1. one Cr adatom at the triangular-microfaceted B step of the Pd(111) surface: transition-state theory on r2SCAN+rVV10 with PBEsol's prefactor (remark: this method missed its lab check on barriers; the adatom is metastable, as it's lower once it enters or rearranges the surface; the slab's magnetism may be an artefact) rate constant k(25 °C) per path for descent of the step by hopping 30 s⁻¹, rate constant k(100 °C) per path for descent of the step by hopping 4700 s⁻¹, rate constant k(250 °C) per path for descent of the step by hopping 1.5e+06 s⁻¹, rate constant k(400 °C) per path for descent of the step by hopping 3.7e+07 s⁻¹
2. Au monomer at an A step (square microfacet) on Re(0001): transition-state theory on RPBE with r2SCAN+rVV10's prefactor (remark: the same calculation in r2SCAN+rVV10 missed its lab check on barriers) rate constant k(25 °C) per path for descent of the step by hopping 3.8e+10 s⁻¹
3. a single Nb adatom at an A step (with a square microfacet) of Ag(111): transition-state theory on r2SCAN+rVV10 (remark: this method missed its lab check on barriers; the adatom is metastable, as it's lower once it enters or rearranges the surface) rate constant k(25 °C) per path for descent of the step by hopping 11 s⁻¹, rate constant k(100 °C) per path for descent of the step by hopping 1900 s⁻¹, rate constant k(250 °C) per path for descent of the step by hopping 710000 s⁻¹, rate constant k(400 °C) per path for descent of the step by hopping 1.9e+07 s⁻¹
4. one Ni adatom at the triangular-microfaceted B step of the Zr(0001) surface: transition-state theory on RPBE with PBEsol's prefactor (remark: the same calculation in r2SCAN+rVV10 missed its lab check on barriers; the adatom is metastable, as it's lower once it enters or rearranges the surface; the program warned about an electronic state; the slab's magnetism may be an artefact) rate constant k(25 °C) per path for descent of the step by hopping 1e-08 s⁻¹, rate constant k(100 °C) per path for descent of the step by hopping 0.00013 s⁻¹, rate constant k(250 °C) per path for descent of the step by hopping 6.6 s⁻¹, rate constant k(400 °C) per path for descent of the step by hopping 2700 s⁻¹
5. Mg monomer at an A step (square microfacet) on Os(0001): transition-state theory on PBEsol with r2SCAN+rVV10's prefactor (remark: the same calculation in r2SCAN+rVV10 missed its lab check on barriers; only a scale, as the barrier is under 3 kT) rate constant k(400 °C) per path for descent of the step by hopping 2.1e+11 s⁻¹
6. one Ni adatom at the triangular-microfaceted B step of the Co(0001) surface: transition-state theory on r2SCAN+rVV10 with RPBE's prefactor (remark: this method missed its lab check on barriers) rate constant k(25 °C) per path for descent of the step by hopping 17 s⁻¹, rate constant k(100 °C) per path for descent of the step by hopping 2900 s⁻¹, rate constant k(250 °C) per path for descent of the step by hopping 1e+06 s⁻¹, rate constant k(400 °C) per path for descent of the step by hopping 2.7e+07 s⁻¹
7. a single Hf adatom at an A step (with a square microfacet) of Cu(111): transition-state theory on PBEsol with r2SCAN+rVV10's prefactor (remark: the same calculation in r2SCAN+rVV10 missed its lab check on barriers; the adatom is metastable, as it's lower once it enters or rearranges the surface) rate constant k(25 °C) per path for descent of the step by hopping 5.2e-07 s⁻¹, rate constant k(100 °C) per path for descent of the step by hopping 0.0028 s⁻¹, rate constant k(250 °C) per path for descent of the step by hopping 50 s⁻¹, rate constant k(400 °C) per path for descent of the step by hopping 11000 s⁻¹
8. a single Sn adatom at a close-packed step of V(110): transition-state theory on PBEsol (remark: the same calculation in r2SCAN+rVV10 missed its lab check on barriers) rate constant k(25 °C) per path for descent of the step by hopping 2.5e-05 s⁻¹, rate constant k(100 °C) per path for descent of the step by hopping 0.065 s⁻¹, rate constant k(250 °C) per path for descent of the step by hopping 500 s⁻¹, rate constant k(400 °C) per path for descent of the step by hopping 72000 s⁻¹